Simulation summary

At the DFT (r2SCAN) level, In2Ti2O7 (C2/m) shows an incompressibility of 142 GPa.

At the DFT (LDA) level, RuPt3 (R-3m, No. 166) shows an incompressibility of 320 GPa.

According to DFT (r2SCAN), ScTaAl2 (P4/mmm, No. 123) has an incompressibility of 117 GPa.

At the DFT (r2SCAN) level, BaPdSnS4 (I4/mcm, No. 140) shows an incompressibility of 32 GPa.

According to r²SCAN+rVV10, Cu12Sb3AsS16 (Amm2, No. 38) has an incompressibility of 82 GPa.

At the DFT (r2SCAN) level, Ni6IrCu (Fm-3m, No. 225) shows an incompressibility of 220 GPa.

According to DFT (r2SCAN), Zr4O11H6 (C2, No. 5) has an incompressibility of 64 GPa.

According to DFT (r2SCAN), Li2Al2TiSi3O12 (P1) has an incompressibility of 130 GPa.

At the DFT (r2SCAN) level, FeIr2 (Immm, No. 71) shows an incompressibility of 279 GPa.

At the DFT (r2SCAN) level, Zn3Al5Re4O11N5 (R3m) shows an incompressibility of 235 GPa.

According to DFT (r2SCAN), La17GdO24ICl5 (P1, No. 1) has an incompressibility of 61 GPa.

At the DFT (r2SCAN) level, Mo2Ru5Zn3 (Cmcm, No. 63) shows an incompressibility of 228 GPa.

At the r²SCAN+rVV10 level, Tl3CaHgTa3O14 (R-3m) shows an incompressibility of 161 GPa.

At the DFT (r2SCAN) level, HfRe3N6 (P63/mcm) shows an incompressibility of 246 GPa.

At the DFT (r2SCAN) level, ZrMnAl (Imma) shows an incompressibility of 90 GPa.

At the DFT (r2SCAN) level, PtTi15O32 (P-4m2, No. 115) shows an incompressibility of 194 GPa.